Simulation summary

* NiCu4 (I4/m), (001) in-plane biaxial strain of -1.2%: DFT (r2SCAN) strain component in the direction normal to (001) 1.681 %
* SrLa (P-3m1), at the lattice parameters of CaLa: LDA (VWN) (remark: doubtful) mean magnitude of the group velocity on the Fermi surface 2.008 10⁵ m/s
* Co2P2O7 (C2/m): r2SCANh maximum spin magnetic moment on a single atom 2.717 Bohr magnetons
* Cd2Hg2ZnTe5 (Cm): PET-MAD-S 1.6 (machine-learned potential) atomic volume 33.8 Å^3/atom
* Tl2MnSnSe4 (I-42m): TASK maximum spin magnetic moment on a single atom 4.522 Bohr magnetons
* B2 NiMn (Pm-3m), +1.5% [001] uniaxial strain: PET-OMat-S (machine-learned potential) total energy per atom referenced to zero strain 0.386 meV/atom, tension-positive uniaxial stress 0.605 GPa
* Ti4RuPd (P4/mmm), (001) in-plane biaxial strain of -1%: DFT (r2SCAN) total energy per atom referenced to zero strain 2.897 meV/atom, mean in-plane normal stress in the tension-positive convention -2.749 GPa
* VPd2 (Immm): rev-vdW-DF2 frequency of the lowest Γ-point optical mode (negative values denote imaginary frequencies) 135.2 cm-1